| crystal | symmetry | system | functional | remark | work function [eV] | lab value |
|---|---|---|---|---|---|---|
| ε-FeSi | P213 | (001) surface, 4.4 Å film | PBEsol | doubtful | 4.74 | - |
| TiTaAl₄ intermetallic | No. 10 | (100) face, t_film = 12.1 Å | LDA | - | 4.33 | - |
| iron monoboride (FeB) | No. 62 | (001) face, t_film = 7.9 Å | PBEsol | - | 4.85 | FeB (Pnma): work function 3.6 eV |
| GdPt₃ intermetallic | - | (111)-oriented film, thickness ≈ 9 Å, La substituted for the outermost Gd | r2SCAN | - | 3.24 | - |
| B₂AsSb | No. 160 | (112̄0) face, t_film = 5.4 Å | PBE | - | 5.16 | - |
| C | - | N substituting for C in a sheet, under +1.5% of biaxial strain in its plane, 12.5% N | RPBE | doubtful | 3.56 | - |
| PdNi3Si4 | P21/m | (010) surface, 8.5 Å film | PBE | - | 4.73 | - |
| WSiC₂ | No. 160 | (112̄0) face, t_film = 9.3 Å | PBE+rVV10L | - | 4.71 | - |